Computed values

1. carbon incorporated interstitially at the boundary between (131) twins in the C54 phase of TiSi<sub>2</sub>, 1.37 solutes/nm², a < b < c setting: r2SCAN + Landauer transport (remark: this method missed its lab check on pure metals' clean boundaries; may not be converged) segregation-induced change in GB specific resistance -0.24 fΩ m², specific resistance 1.70 fΩ m², average electron reflection coefficient 51.4 %, Landauer conductance per unit cross-sectional area 0.3029 ×10¹⁵ S/m²